Calculated properties

| Crystal | Space group | System | Functional | Remark | Result | observed |
|---|---|---|---|---|---|---|
| Co$_{2}$Cu$_{2}$Ni | #2 | - | r2SCAN meta-GGA | - | volume per atom 11 Å^3/atom | - |
| C$_{6}$F$_{8}$O$_{4}$ | #2 | [100] axis strained uniaxially by -3% | rVV10 | doubtful | hole effective mass (harmonic mean over directions) 7.800 m0 | - |
| fluorite-type SrCl$_{2}$ | #225 | - | rev-vdW-DF2 | - | heat of formation -2.7 eV atom⁻¹ | formation enthalpy -828.4 kJ/mol (298 K) |
| Hf$_{2}$ZrNi$_{4}$Si$_{4}$ | #71 | - | GGA-PBEsol | - | min. optical phonon freq. at Γ (imag. as negative) 95.73 cm^-1 | - |
| MgAlBr$_{6}$ | #225 | - | MACE-MPA-0 (machine-learned potential) | - | bulk modulus 25 GPa | - |
| Hf$_{2}$PdS$_{6}$ | #2 | - | rev-vdW-DF2 | - | volume per atom 20 Å^3/atom | - |
| PtAuPb$_{2}$ | #164 | - | r2SCAN meta-GGA | - | heat of formation -0.2 eV atom⁻¹ | - |
| ordered Hf$_{0.5}$Ti$_{0.5}$MoO$_{5}$ | #2 | - | MACE-MPA-0 (machine-learned potential) | - | min. optical phonon freq. at Γ (imag. as negative) 50.15 cm^-1 | - |
| AsSeBr | #156 | - | r2SCAN+rVV10 | - | photon energy at which the absorption coefficient reaches 10 μm⁻¹ 1.680 eV; reflectivity at 589 nm 40.99 %; optical constant n at 589 nm 4.352; extinction coefficient at 589 nm 0.926; optical constant n at 193 nm 0.637; extinction coefficient at 193 nm 1.811 | - |
| TaMnCoAl | F-43m | +0.8% biaxial strain in the (110) plane | GGA-PBEsol | - | strain energy per atom 2.148 meV per atom; average in-plane stress (tensile positive) 3.421 GPa | - |
| Ta$_{2}$Ir$_{3}$Co$_{3}$ | #6 | in the unit cell of Mo$_{2}$Ir$_{3}$Co$_{3}$ | r2SCAN meta-GGA | doubtful: the cells may be in different spin or electronic states, so their differences needn't come from the stated change | electronic DOS in a window of about ±0.2 eV centered on the Fermi energy 0.601 states/eV per atom | - |
| 1T-NbS2 | P-3m1 | at 0.5 GPa | r2SCAN+D3(BJ) | - | volume per atom 19 Å^3/atom | - |
| NiIr$_{2}$Se$_{4}$ | #12 | [001] axis strained uniaxially by -2.4% | r2SCAN meta-GGA | - | electronic DOS in a window of about ±0.2 eV centered on the Fermi energy 0.677 states/eV per atom | - |
| ordered Ta$_{0.25}$Nb$_{0.75}$As$_{0.25}$P$_{0.75}$ | #8 | P = 10 GPa | PET-OMat-S (machine-learned potential) | - | volume per atom 16 Å^3/atom | - |
| WN | #216 | - | DFT-LDA | - | electronic DOS in a window of about ±0.2 eV centered on the Fermi energy 0.916 states/eV per atom; mean Fermi velocity ⟨v$_{F}$⟩ 4.693 10⁵ m/s | - |
| MnPd$_{2}$In | #225 | biaxially strained by +3% in the (001) plane | PBEsol+DMFT | - | largest persistent d-electron local moment in the paramagnet 3.969 μ_B; instantaneous d-shell moment (maximum over sites) 4.051 μ_B | - |